DFT results

Task: estimate the transition-state theory on r2SCAN+rVV10 result for a single Cu atom adsorbed on a pseudomorphic Pd bilayer on Ru(0001) (remark: not checked against measurements; the added element's arrangement is assumed).
Answer: hopping rate per path in the easiest direction at 25 °C 3.1e+10 s⁻¹ and hopping rate per path in the easiest direction at 100 °C 7.2e+10 s⁻¹

Q: What does one-shot HSE06 on r2SCAN+rVV10 orbitals and geometries give for a free-standing (111) slab of polar orthorhombic (Pca21) HfO2 with 5 cation layers (polar axis along c, under +3% biaxial strain, 1 OH⁻ adsorbed on the positive surface and 1 H⁺ on the negative surface per 48 Å² cell) (remark: not checked against measurements; sensitive to the arrangement of H)?
A: The change in ionization potential relative to the bare film (from the bulk VBM, averaged over both surfaces) is -0.46 eV.

Q: What does HISS give for a Si dangling bond (backed by two Ge and one O) with added S near the interface of HfO2/SiO2 on Si0.75Ge0.25(001) strained to Si (0.4 Å deep in Si0.75Ge0.25 from interface 4, the bottom (001) face of Si0.75Ge0.25 in contact with SiO2) (remark: one site in one model; the site was built around H, so may be tight; a lower structure may be missing; not checked against measurements)?
A: The E_b(S) at constant q = 0 (vs. free S atom, E_b > 0 means bound) is 3.75 eV, the E_b(S) at constant q = -1 (vs. free S atom, E_b > 0 means bound) is 4.72 eV, the binding energy (BE) relative to gas-phase atomic S (E_F − E_VBM = 0 in Si0.75Ge0.25, positive means bound) is 3.68 eV, the BE w.r.t. free S atom (positive = bound, midgap E_F in Si0.75Ge0.25) is 4.27 eV and the binding energy relative to an isolated S atom with the Fermi level at the conduction band minimum of Si0.75Ge0.25 (positive = bound) is 4.72 eV.

Q: What does r2SCAN with semicore states give for an In atom (bonded to 6 O at 2.12 to 2.44 Å) in amorphous In-Ga-Zn-O (In:Ga:Zn = 10:1:1) (quenched sample no. 2, free of defects) (remark: such values missed their lab check, which had only other elements; a learned potential made the glass)?
A: The C_Q(¹¹⁵In) is 184 MHz.

Q: What does rev-vdW-DF2 give for CH3NCH* dissociation to CH3N* + CH* on Mo3Si(110)-Si (remark: this method missed its lab check)?
A: The reaction barrier measured from the adsorbed reactant is 0.93 eV.

Q: What does PBEsol ΔSCF on r2SCAN+rVV10 geometries give for an N atom (bonded to 2 C and Zr) of intact adsorbed Zr(NEtMe)4 on adsorbate-free (111) surface of CoSi2 with Si/Co/Si as its top three atomic layers (adsorbed at a surface density of 0.91 × 10¹⁴ per cm²) (remark: its lab check passed, but had no case like this; the hole is probably overscreened in this small cell)?
A: The nitrogen 1s electron binding energy below the Fermi level after calibration against a single experimental peak is 398.16 eV.

Task: estimate the ωB97M-V//ωB97X-D3(BJ) result for the gas-phase ion-pair formation e⁻ + dmbd → CH3C(CH2)C(CH)CH3⁺ (rearranged) + H⁻ + e⁻ (parent molecule: 2,3-dimethyl-1,3-butadiene) (remark: not checked against measurements).
Answer: thermodynamic threshold (T = 0 K) 10.06 eV

Q: What does ωB97X-D3(BJ) give for gaseous CoFCl⁻ (triplet, anion of: chlorofluorocobalt)?
A: The Co–F interatomic distance is 1.826 Å, the Co–Cl interatomic distance is 2.174 Å and the Cl-Co-F bond angle is 180 deg.

Q: What does HSE06//r2SCAN+rVV10 give for initially bare Si0.5Ge0.5(100), with buckled dimers (p(2×2)), after adsorbing 1.6 HF per nm² (simulation cell with a 1.23 nm² cross-section parallel to the surface) (remark: one random arrangement of the alloy; r2SCAN+rVV10 missed its lab check on level shifts)?
A: The modification-induced vacuum level shift, measured against the potential deep inside the slab is 0.37 eV.

Q: What does PBEsol + spin-orbit coupling + Boltzmann transport give for bcc W(110) after random deposition of 4.4 O atoms/nm² and subsequent annealing (mean over 2 configurations, 114 Å² surface unit cell) (remark: the same calculation in r2SCAN missed its lab check)?
A: The complement of the specularity parameter, 1 - p (0 for specular scattering) is 0.613, the ⟨Δρ·d⟩ per surface, average over current directions, thick film is 9.67 μΩ cm nm, the thickness-normalized surface resistivity contribution, Δρ·t per surface, thick film, [001] current direction is 11.18 μΩ cm nm and the thickness-normalized surface resistivity contribution, Δρ·t per surface, thick film, [1-10] current direction is 8.15 μΩ cm nm.

Task: estimate the r2SCAN+rVV10 result for polar orthorhombic (Pca21) HfO2 with Mn on 9.38% of the cation sites and compensating vacancies on 4.69% of the O sites (stress-free, one quasi-random Hf29Mn3O61 cell) (remark: the polar phase is strongly distorted).
Answer: density ρ 9.924 g/cm3 and effective polar optical phonon frequency 247 cm^-1

Task: estimate the r2SCAN-D4/SMD//B3LYP-D4 result for the aqueous cleavage of the Si-O bond of Si(OSiH3)F2-OSiH3 (a cluster model of SiO2) by H2F3⁻ (3 further explicit waters, etchant at 1 mol/L, associative path) (remark: this method missed its lab check).
Answer: activation free energy at 25 °C (largest rise from the reactants or any earlier minimum) 25.3 kJ mol⁻¹ and log10 of the Eyring rate constant per bond (s⁻¹) at 25 °C and 1 M etchant 8.4

Q: What does r2SCAN ΔSCF on r2SCAN+rVV10 geometries give for a surface Ir atom (bonded to 9 Ir, and to N of the adsorbate; 0.1 Å above the adsorbate-free surface's top heavy atom; one of 2 alike) beside the adsorbed product of the step N2H4 → NH2* + NH2* (N2H4 dissociates at its N-N bond) on clean Ir(111) (adsorbed at a surface density of 0.98 × 10¹⁴ per cm²) (remark: the product may have lower forms)?
A: The iridium 4f7/2 electron binding energy below the Fermi level after calibration against a single experimental peak is 60.78 eV, the Ir 4f7/2 binding energy shift relative to the substrate peak is -0.03 eV, the Ir 4f7/2 initial-state shift vs. the substrate line is -0.11 eV and the final-state contribution to the Ir 4f7/2 core-level shift relative to the substrate peak is 0.08 eV.

Task: estimate the r2SCAN+rVV10 result for a surface Ru atom (bonded to 6 Al and 4 Ru, and to N of the adsorbate; 0.2 Å above the adsorbate-free surface's top heavy atom) beside intact adsorbed N2 on clean RuAl(110) (adsorbed at a surface density of 1.00 × 10¹⁴ per cm²).
Answer: Ru-Al bond length (min) 2.58 Å, distance from Ru to its farthest bonded Al neighbor 2.69 Å, lower end of the Ru–Ru bond-length range 3.02 Å, length of the longest ruthenium–ruthenium bond 3.08 Å and Ru(surface)-N(adsorbate) bond distance 1.97 Å

Task: estimate the r2SCAN meta-GGA result for monoclinic HfO2, space group P21/c, doped with lanthanum (6.25% of cation sites) and containing 1.56% compensating oxygen vacancies (in-plane lattice fixed to the polar phase's (001) plane at +3% biaxial strain, most stable orientation of this phase, one Hf30La2O63 special quasirandom structure) (remark: not checked against measurements).
Answer: calculated band-gap energy (counting any defect levels) 4.14 eV

Q: What does RPBE//r2SCAN+rVV10 give for the reaction Mg* + 2 F* + 2 SiH4(g) → Mg vacancy + MgH2(g) + 2 SiH3F(g) at a top Mg atom (originally bonded to 5 F) on MgF2(110) (1.58 nm² cell) (remark: r2SCAN+rVV10 missed its lab check on which materials etch)?
A: The overall reaction energy, normalized per atom removed is 5.67 eV.

Task: estimate the r2SCAN-D4/SMD//B3LYP-D4 result for the Si-O bond-breaking step in wet etching of low-k OSG (modeled by the Si(CH3)2(OH)-OSi(OH)3 cluster) by aqueous F⁻ (3 additional explicit water molecules, 1 M etchant, direct pathway without adduct formation) (remark: this method missed its lab check).
Answer: G(reactant complex) − G(separated reactants) at 25 °C -7.4 kJ mol⁻¹, G(TS) − G(separated reactants) at 25 °C for forming Si-F and breaking Si-O 98.0 kJ mol⁻¹ and Gibbs free energy of the product complex relative to the separated reactants at 25 °C 17.2 kJ mol⁻¹

Task: estimate the RPBE//r2SCAN+rVV10 result for the removal of one surface atom as MoCl4(g) on Mo(110) + 14.3 Cl/nm² (adsorbed on the bare surface) (simulation cell with a 0.84 nm² cross-section parallel to the surface) (remark: not checked against measurements; a rebuilt layer, which a real surface needn't reach; an upper bound).
Answer: minimum removal energy over the sites sampled, any ligands coming from the surface -1.77 eV

Q: What does RPBE + harmonic transition-state theory on rescaled rev-vdW-DF2 geometries and vibrations give for inward diffusive transport of N at the mixed Ni–Si termination of NiSi(111) (axes b < a < c, the most weakly bound atom of an adsorbed layer of 10.4 N atoms/nm² (8 per cell), with the others left on the surface, from its most stable site up to 2.15 Å deep to that 2.15 to 4.3 Å deep) (remark: not checked against measurements; a whole plane shifted sideways, so it may depend on the slab's size; metastable, as a structure with a displaced host atom lies lower)?
A: The log₁₀ rate constant (s⁻¹) at 200 °C is -6.0, the log₁₀ rate constant (s⁻¹) at 300 °C is -2.7 and the log₁₀ rate constant (s⁻¹) at 400 °C is -0.4.

Task: estimate the PBE0-D3(BJ)//ωB97X-D3(BJ) result for the gas-phase ion-pair formation e⁻ + WF5(NEt2) → WF4(NEt2)⁺ + F⁻ + e⁻ (remark: not checked against measurements).
Answer: thermodynamic threshold (T = 0 K) 8.67 eV

Task: estimate the rev-vdW-DF2 result for CH3OH adsorbed on Rh(111) precovered with 9.9 CO per nm² (1.01 nm² cell) (remark: this method missed its lab check on clean surfaces).
Answer: adsorption energy, with more negative values meaning stronger binding -0.73 eV and coverage-induced change in adsorption energy from the clean surface (positive if weaker) -0.07 eV

Task: estimate the LAK with a full core hole on r2SCAN geometries result for an O atom (neighbours In at 2.09 Å (which has 6 O), In at 2.14 Å (5 O), In at 2.17 Å (6 O), In at 2.20 Å (5 O); 3.01 Å from the defect) at an O vacancy (charge 0; the missing O was bonded to 4 In; nearest metals In at 1.6 Å, In at 1.8 Å, In at 2.2 Å, In at 2.5 Å and In at 3.6 Å) in amorphous In2O3 (remark: such values missed their lab check; a learned potential made the glass).
Answer: oxygen K-edge absorption threshold shift ΔE relative to the same atom in the absence of the defect -0.29 eV and defect-induced shift of the same atom's O K-edge absorption centroid 0.48 eV

Task: estimate the r2SCAN meta-GGA result for Ru-for-Al substitution at the Σ5 (310)[001] symmetric tilt grain boundary in RhAl of CsCl type (A = 0.84 nm² per solute) (remark: not checked against measurements; a lower, rearranged form isn't counted).
Answer: min E_seg vs. substitutional solute in bulk RhAl (E_seg < 0: segregation favored) -1.19 eV

Q: What does HSE06 on r2SCAN geometries give for InGaZnO4 (R3m) with Al on 11.1% of the In sites (1.4×10²¹ cm⁻³) (crystal with Ga and Zn in separate layers, periodic array of neutral dopants, at the undoped r2SCAN lattice, no spin-orbit coupling) (remark: this method missed its lab check)?
A: The calculated change in E_g with doping (host-like valence edge to host-like conduction edge) is -0.005 eV.

Q: What does r2SCAN meta-GGA give for O at the Σ13 (320)[001] symmetric tilt grain boundary in fcc Cu (A = 0.69 nm² per solute) (remark: not checked against measurements)?
A: The energy to move an interstitial solute from bulk Cu to the free surface, solute as found on cleavage (negative if bound) is -1.74 eV.

Task: estimate the scalar-relativistic r2SCAN result for the selenium–antimony neutral-atom pair in isolation (unrestricted formalism, lowest electronic state obtained).
Answer: ⟨S²⟩ at 2.2 Å 0.76

Task: estimate the r2SCAN meta-GGA result for an N dangling bond (backed by three Ga) with O in place of the N near the interface of SiO2 on the polar faces of Al0.25Ga0.75N (1.1 Å into the Al0.25Ga0.75N from interface 2, the N face, (000-1), of Al0.25Ga0.75N against SiO2) (remark: one site in one model; not checked against measurements).
Answer: passivation reaction energy (negative if exothermic) exchanging atoms with O2 molecules and N2 molecules (Fermi level at mid-gap of Al0.25Ga0.75N) -4.30 eV

Q: What does PBE0-D3(BJ) on r2SCAN+rVV10 geometries give for one H2O molecule in densified amorphous SiO2 (remark: not checked against measurements; the glass is a bond-switching model)?
A: The incorporation energy at the lowest-energy site (relative to the isolated gas species, negative if bound, median of 5 supercells) is -0.49 eV.

Task: estimate the r2SCAN-D4//ωB97X-D3(BJ) result for the gas-phase DI channel e⁻ + InHF → 2e⁻ + InF⁺ + H (remark: not checked against measurements).
Answer: thermodynamic threshold (T = 0 K) 10.72 eV

Task: estimate the HSE06-D3(BJ)//r2SCAN+rVV10 result for the reaction SiCl4(g) → SiCl3* + Cl* (dissociative adsorption) at the two atoms of one dimer (bare Si and bare Si) on otherwise H-covered Si(001)-2×1 (2.36 nm² cell) (remark: not checked against measurements).
Answer: ΔE_ads before reaction (negative if bound) -0.55 eV and energy of the product relative to the separated reactants -2.86 eV

Q: What does CCSD(T)//ωB97X-D3(BJ) give for gaseous RhH(PF3) (name: hydrido(trifluorophosphine)rhodium) (remark: not checked against measurements)?
A: The VIE is 8.40 eV, the adiabatic ionisation energy is 8.07 eV, the vertical electron affinity (VEA) is 0.71 eV, the adiabatic electron affinity is 1.43 eV and the first VDE of the corresponding monoanion is 2.85 eV.

Q: What does r2SCAN+rVV10 give for the reaction Si-H + HF → Si-F + H2 of one molecule with one Si-H bond in hydrogenated silicon nitride glass (SiN:H, H atomic fraction 20%) represented by Si44N62H26 (for one representative 1.47 Å bond, attacked Si with Si–H 1.47 Å and Si–N 1.74, 1.75 and 1.77 Å, leaving H bonded to 1 Si) (remark: barely checked against measurements; the glass is a bond-switching model; probably about 0.2 eV too low, to judge by coupled cluster on molecules)?
A: The energy of the transition state with respect to the separated reactants (free molecule and glass) is 1.18 eV and the activation barrier ΔE‡ referenced to the molecule's most stable precursor state at the bond is 1.97 eV.